Computed values

We ran r2SCAN+rVV10 on a free-standing (001) film of 6 cation layers cut from polar orthorhombic (Pca21) ZrO2 (polar axis c, 1×2 cell, with 2 × (OH⁻ added on the positive face and H⁺ added on the negative face) per 53 Å² cell) (remark: not checked against measurements) and found that its surface stress f along the 5.06 Å cell axis (f > 0 for tension) is 1.48 N/m, its surface stress ⊥ 5.06 Å cell edge (+ tensile, − compressive) is 1.09 N/m and its absolute shear surface stress along the 5.06 Å lattice vector is 0.68 N/m. We ran r2SCAN+rVV10 on a free-standing (010) film of 8 cation layers cut from polar orthorhombic (Pca21) Hf0.5Zr0.5O2 (polar axis c, Hf and Zr in alternate planes, bare) (remark: not checked against measurements) and found that its surface stress f along the 5.06 Å cell axis (f > 0 for tension) is -2.23 N/m, its surface stress ⊥ 5.06 Å cell edge (+ tensile, − compressive) is 1.11 N/m and its absolute shear surface stress along the 5.06 Å lattice vector is 0.09 N/m.